{"compound": "Bi2CoSnO6", "space_group": "P2_1/c", "method": "r2SCAN+U", "rms displacement along one axis at 0 K (Bi) [Å]": 0.033, "rms displacement along one axis at 0 K (Co) [Å]": 0.041, "rms displacement along one axis at 0 K (Sn) [Å]": 0.030, "rms displacement along one axis at 0 K (O) [Å]": 0.061}